Computed values

formula  symmetry  functional  nearest neighbours (Zn–Sn) [Å]  nearest neighbours (In–Sn) [Å]  nearest neighbours (Sr–Sn) [Å]
Sr2Zn3InSn4  #115  r2SCAN meta-GGA  2.62  2.87  3.62